With r2SCAN+D4, we obtain for the calcium copper oxide CaCuO2 [P4/mmm] a density of states within about 0.4 eV of the Fermi energy of 0.180 states/eV per atom.